DFT results

| Crystal | Space group | Functional | Reflectance at 450 nm [%] | Reflectance at 550 nm [%] | Reflectance at 633 nm [%] | Reflectance at 650 nm [%] |
|---|---|---|---|---|---|---|
| NbRh2Sc | P4/mmm | r²SCAN | 48 | 56 | 60 | 60 |
| Zr2CuGe4 | Cmcm | r²SCAN | 51 | 56 | 57 | 57 |
| CrNiPt2 | I4/mmm | r²SCAN | 58 | 56 | 61 | 62 |
| CuMo6Se6 | C2/m | r²SCAN+rVV10 | 45 | 43 | 41 | 41 |
| AlB2-type Al2Th | - | r²SCAN | 61 | 57 | 60 | 60 |
| Ba2InSn7 | P-4m2 | r²SCAN | 65 | 62 | 60 | 60 |
| SrPt3Ge | I4mm | r²SCAN | 51 | 57 | 58 | 57 |
| CoFeSi2Zr | I-4m2 | r²SCAN | 41 | 41 | 47 | 47 |
| C20H28AuS6 | P-1 | r²SCAN+rVV10 | 14 | 12 | 10 | 10 |
| tricobalt boride | Pnma | r²SCAN | 58 | 59 | 62 | 62 |
| Y4N3 | Pm-3m | r²SCAN | 26 | 24 | 33 | 33 |
| FeNi3B2 | Fmm2 | r²SCAN | 56 | 55 | 54 | 55 |
| Ca2InZn6 | P-3m1 | r²SCAN | 66 | 73 | 77 | 78 |
| As2BaPdPt | I4/mmm | r²SCAN | 42 | 43 | 49 | 49 |
| HfIn | C2/m | r²SCAN | 54 | 55 | 55 | 55 |
| YNi4Al | Cmmm | r²SCAN | 55 | 62 | 63 | 64 |
| AgMgPd2 | P4/mmm | r²SCAN | 55 | 59 | 58 | 58 |
| In3Lu5 | P63/mcm | r²SCAN | 43 | 60 | 55 | 55 |
| Ag2CuZn4 | C2/m | r²SCAN | 72 | 80 | 81 | 81 |
| AgAu3La2Sn4 | P-4m2 | r²SCAN | 54 | 55 | 55 | 55 |
| Y2RhAu | P4/mmm | r²SCAN | 33 | 41 | 48 | 53 |
| IrZn4 | I4/m | r²SCAN | 53 | 53 | 55 | 55 |
| O7Ta2Tl2 | Fd-3m | r²SCAN | 24 | 15 | 11 | 10 |
| PuAgSn | P63/mmc | r²SCAN | 48 | 53 | 54 | 55 |